| crystal | symmetry | functional | remark | directional harmonic mean hole mass ⟨1/mh*⟩⁻¹ [mₑ] |
|---|---|---|---|---|
| rhombohedral Ag2HfTeO6 | R3 | GGA-PBEsol | doubtful | 2.394 |